First-principles data

PBEsol run on Sr₂SiGeS₆ (Fm-3m) (remark: doubtful: the cell and its end members may not have kept one structure) finished: ΔE_mix vs. Pm-3m SrSiS₃ and Pm-3m SrGeS₃ = -12.10 meV atom⁻¹